Computed values

crystal; symmetry; functional; V_zz at the I nucleus [×10²¹ V/m²]; asymmetry parameter of the electric field gradient at I; magnitude of C_Q(I) [MHz]; position of the highest-frequency peak in the iodine NQR spectrum [MHz]
Fr6H5I; C2/m; r2SCAN+rVV10; -0.91; 0.90; 15.1; 4.05